Simulation summary

We ran r2SCAN molecular dynamics on one impact of a neutral 35 eV Ar atom on fluorinated monoclinic HfO$_2$($\bar{1}$11) at a coverage of 18.3 F nm⁻² (incident along the normal, aimed at a point 0.1 Å from the middle of the widest gap between the top atoms, on a line that passes 1.73 Å from F 1.0 Å above the top and 1.85 Å from F 0.3 Å above the top, slab at 0 K) (remark: not checked against measurements; one trajectory, not a mean) and found that its number of the slab's bonds left broken (between the atoms that remain, after relaxing) is 0.00.
We ran r2SCAN molecular dynamics on one impact of a neutral 8 eV He atom on bare W(100) slab (incident along the normal, on a line that passes 0.42 Å from W at the top and 1.76 Å from W 1.5 Å below the top, slab at 0 K) (remark: not checked against measurements; one trajectory, not a mean) and found that its number of target bonds broken and not re-formed is 0.00.
When one impact of a neutral 14.3 eV Xe atom on bare Pt(111) (incident at 45° from the normal, on a line that passes 0.89 Å from Pt at the top and 1.11 Å from Pt at the top, slab at 0 K) is calculated with r2SCAN molecular dynamics (remark: not checked against measurements; one trajectory, not a mean), the number of target bonds broken and not re-formed is 0.00.